Computed values

Ga4Se3S (P3m1), Al substituting for Ga (site 1 of 4), 1 in 16 by PBE+D3(BJ) -> lattice parameter a 3.734 angstrom, c-axis length 15.94 angstrom, average distance from the impurity site to the 4 nearest atoms 2.372 angstrom, atomic volume change ΔΩ/Ω0 -0.114 %
GaInSb2 (Pmn21) by LDA -> lattice parameter a 4.410 angstrom, b-axis lattice constant 7.661 angstrom, c-axis length 7.254 angstrom, calculated density 5.801 g/cm3, avg. NN distance rNN 2.664 angstrom, minimum interatomic distance 2.617 angstrom
Pb5SSe4 (Immm) by GGA-PBE -> lattice parameter a 4.359 angstrom, b-axis lattice constant 6.168 angstrom, c-axis length 21.81 angstrom, calculated density 7.839 g/cm3, avg. NN distance rNN 3.064 angstrom, minimum interatomic distance 3.018 angstrom
CSi3 (R-3m) by r²SCAN -> lattice parameter a 3.402 angstrom, c-axis length 35.18 angstrom
AlGaB4N6 (Cm), Pb atom occupying an Al lattice site, 1 in 6 by r²SCAN -> lattice parameter a 10.28 angstrom, b-axis lattice constant 2.739 angstrom, c-axis length 6.858 angstrom, average distance from the impurity site to the 4 nearest atoms 2.095 angstrom, atomic volume change ΔΩ/Ω0 3.212 %
InAl2N3 (P3m1) by GGA-PBE -> lattice parameter a 3.254 angstrom, c-axis length 8.083 angstrom
YF3 (Pm-3m), In atom occupying an Y lattice site, 1 in 8 by r²SCAN -> lattice parameter a 4.325 angstrom, average distance from the impurity site to the 6 nearest atoms 2.107 angstrom, atomic volume change ΔΩ/Ω0 -1.690 %
GeSi3 (P-3m1), Sb atom occupying a Ge lattice site, 1 in 8 by r²SCAN -> lattice parameter a 3.893 angstrom, c-axis length 12.80 angstrom, average distance from the impurity site to the 4 nearest atoms 2.565 angstrom, atomic volume change ΔΩ/Ω0 1.468 %